According to DFT-LDA, NiInSn in No. 216 has a formation energy of -0.26 eV/atom.
According to GGA-PBEsol, Nb2CrMn3Ni6 in No. 12 (remark: doubtful) has a formation energy of -0.14 eV/atom.
According to r2SCAN meta-GGA, IrCo2Cu2Al in No. 44 (remark: doubtful: it includes the strain energy of another functional's geometry) has a formation energy of 0.01 eV/atom.
At the RPA@r2SCAN level, Ti4N5 in No. 87 shows a formation energy of -1.51 eV/atom.
At the GGA-PBEsol level, MoPt in No. 51 shows a formation energy of -0.36 eV/atom.
At the PET-OMat-S (machine-learned potential) level, Ba2Zn7Cd in No. 115 (remark: doubtful: it relaxed to a cell whose proportions differ from the given one's by over 8%) shows a formation energy of -0.20 eV/atom.
According to GGA-PBEsol, Au5ScS4 in No. 2 has a formation energy of -0.38 eV/atom.
According to PBE+U, GdFe9Ga4B in No. 140 has a formation energy of -0.19 eV/atom.
According to GGA-PBEsol, Rh2NiCuAl4 in Amm2 has a formation energy of -0.75 eV/atom.
At the GGA-PBEsol level, Mn7Pd9 in No. 139 shows a formation energy of -0.24 eV/atom.
According to HSE06 hybrid DFT, LaAu in No. 221 (remark: doubtful: it includes the strain energy of another functional's geometry) has a formation energy of -0.78 eV/atom.
At the GGA-PBEsol level, Ag2SbAlTe4 in No. 5 (remark: doubtful: it relaxed to a cell whose proportions differ from the given one's by over 8%) shows a formation energy of -0.08 eV/atom.
According to rev-vdW-DF2, GaB3N2Sb2 in Pm has a formation energy of 0.26 eV/atom.
According to WC, AgCuS in No. 63 (remark: doubtful: it includes the strain energy of another functional's geometry) has a formation energy of -0.10 eV/atom.
According to SCAN, CaCdZnSi2 in I-4m2 (remark: doubtful: it includes the strain energy of another functional's geometry) has a formation energy of -0.19 eV/atom.
At the GGA-PBEsol level, Zr3Fe2Cu in No. 65 shows a formation energy of -0.20 eV/atom.
At the HSE06 hybrid DFT level, Rb2LiScH6 in Fm-3m shows a formation energy of -0.34 eV/atom.
At the r2SCAN+rVV10 level, Hf3Ti3CoSeS in No. 174 shows a formation energy of -0.81 eV/atom.
According to GGA-PBEsol, AgZnSeH in No. 166 has a formation energy of -0.02 eV/atom.
At the SevenNet-l3i5 (machine-learned potential) level, NpSn3 in No. 221 shows a formation energy of -0.08 eV/atom.
At the SCAN+rVV10 level, CsRbOsO4 in I-4 shows a formation energy of -1.47 eV/atom.
At the WC level, RhAgNiAl5 in P3m1 (remark: doubtful: it includes the strain energy of another functional's geometry) shows a formation energy of -0.42 eV/atom.
At the GGA-PBEsol level, Pb2FeH6 in No. 225 shows a formation energy of 0.12 eV/atom.
At the GGA-PBEsol level, SrHOCl in No. 12 shows a formation energy of -2.20 eV/atom.
At the rev-vdW-DF2 level, VSCl in No. 12 shows a formation energy of -1.25 eV/atom.
At the r2SCAN meta-GGA level, Mn7Ru in No. 139 (remark: doubtful: it includes the strain energy of another functional's geometry) shows a formation energy of 0.15 eV/atom.
At the vdW-DF-cx level, Sr2PdPt5Al4 in No. 65 shows a formation energy of -1.00 eV/atom.
At the vdW-DF-cx level, Mn8O in No. 225 (remark: doubtful) shows a formation energy of -0.26 eV/atom.
At the WC level, Cs4CuAuAs2 in C2/m (remark: doubtful: it includes the strain energy of another functional's geometry) shows a formation energy of -0.44 eV/atom.
According to HSE06 hybrid DFT, Ru2NiPtSi2 in No. 123 has a formation energy of -0.41 eV/atom.
According to HSE06 hybrid DFT, Ge5Si4C3 in No. 6 (remark: doubtful: it includes the strain energy of another functional's geometry) has a formation energy of 0.43 eV/atom.
According to PET-OMAD-S (machine-learned potential), Mg4Hg3Se3Te4 in R3m has a formation energy of -0.64 eV/atom.